Simulation summary

Calculations on orthorhombic BaSrZn4In2Ga2 in Amm2, No. 38 with PBEsol yield a volume of 22 Å³ per atom.
With r2SCAN+D3(BJ), we obtain for rhombohedral In4Se3S in R3m, No. 160 (-1% biaxial strain in the (0001) plane) a volume of 28 Å³ per atom.